When a (100)-oriented GaIn₄P₄As surface (Imm2) (thickness t = 4.1 Å) is calculated with r2SCAN, the electron affinity is 3.88 eV.
We ran HSE12 on a (010)-oriented AuSrSbTe₃ surface (P2₁/m) (thickness t = 11.0 Å) and found that its electron affinity is 3.64 eV.
We ran HSE12s on the (100) surface of InAl2NP2 (Imm2) (5.6 Å film) and found that its electron affinity is 4.26 eV.
We ran r2SCAN+D3(BJ)-ATM on the (100) surface of CaZrV2O8 (I-4m2) (3.5 Å film) and found that its electron affinity is 4.27 eV.
When the (110) surface of Ca2AuBi (Fm-3m) (10.6 Å film) is calculated with LDA, the electron affinity is 3.46 eV.
When a two-dimensional structure of AlNaP₂Se₆ (C2) (2-layer) is calculated with HSE06+D3, the electron affinity is 3.66 eV.
We ran r2SCAN on a (11-20)-oriented In₄HgAs₄Se surface (R3m) (thickness t = 6.5 Å) and found that its electron affinity is 4.32 eV.
When a (0001)-oriented ScNa₃Br₆ surface (P-31c) (thickness t = 12.9 Å) is calculated with HSE06, the electron affinity is 3.42 eV.